Simulation summary

Crystal & System & Theory & Remark & Common logarithm of the rate constant in s⁻¹ for the adsorbed reactant to cross the barrier at 800 °C & Common logarithm of the rate constant in s⁻¹ for the adsorbed reactant to cross the barrier at 1000 °C \\
\hline
Si(001)-(2×1):H surface with SB steps of the rebonded type, bare only at the reaction site & reaction SiH2Cl2(g) → SiH2Cl* + Cl* (dissociative adsorption) at the two atoms of the upper terrace's last dimer (bare Si and bare Si), 4.73 nm² supercell & transition-state theory on HSE06-D3(BJ)//r²SCAN+rVV10 with a ωB97M-V cluster correction & r2SCAN+rVV10 missed its lab check on barriers & 11.2 & 11.3 \\